DFT results

According to PBEsol ΔSCF on r²SCAN+rVV10 geometries, a surface Ti atom (bonded to 7 Si, and to O of the adsorbate; 0.1 Å above the adsorbate-free surface's top heavy atom) beside intact adsorbed AlMe2(OiPr) on TiSi₂(001) (Strukturbericht C54, clean surface) (θ = 0.64 nm⁻²) (remark: its lab check passed, but had no case like this; the thin slab distorts; the surface is metastable, as it has a lower form; a bond of the surface opens) has a Ti 2p3/2 binding energy shift relative to the substrate peak of 0.75 eV.

At the PBEsol ΔSCF on r²SCAN+rVV10 geometries level, a surface Ti atom (bonded to 5 N, and to N of the adsorbate; 0.1 Å below the adsorbate-free surface's top heavy atom; one of 2 alike) beside reacted NF3 (split into N (on N and Ti) and 3 × F (on Ti)) on bare TiN(100) surface (θ = 0.86 nm⁻²) (remark: its lab check passed, but had no case like this; other products may be lower) shows a Ti 2p3/2 binding energy shift relative to the substrate peak of 0.09 eV.